DFT results

- a free-standing (001) film of 6 cation layers cut from monoclinic (P21/c) HfO2, 2×1 cell, bare, doped with 1 Mg for Hf and 1 O vacancy per 53 Å² cell, dopants in the middle layers: one-shot HSE06 on r²SCAN+rVV10 orbitals and geometries (remark: not checked against measurements) Mg solution energy with rocksalt MgO as source and monoclinic HfO₂ as sink 1.983 eV per Mg
- unsupported 6-cation-layer (100) slab cleaved from ferroelectric o-Hf₀.₅Zr₀.₅O₂ (Pca21), P ∥ c, alternating Hf/Zr planes, 1×2 supercell, unpassivated, 1 Mg_Hf + 1 V_O per 51 Å² cell, dopants in the topmost cation layer of the face with the lower pre-doping vacuum level: r²SCAN+rVV10 (remark: not checked against measurements) Mg solution energy with rocksalt MgO as source and monoclinic HfO₂ as sink 0.204 eV per Mg, doping-induced change in the work function difference between faces (initially higher vacuum-level face minus initially lower) 0.08 eV